First-principles data

Within PBEsol on rescaled r²SCAN geometries, one H atom captured by the Nb monovacancy in tetragonal NbAl$_3$ (space group I4/mmm) (remark: not checked against measurements) is found to have a log10 of the vacancies per host atom needed to trap half of the H (100 °C) of -3.7, a log10 of the vacancies per host atom needed to trap half of the H (400 °C) of -2.4 and a log10 of the vacancies per host atom needed to trap half of the H (800 °C) of -1.8.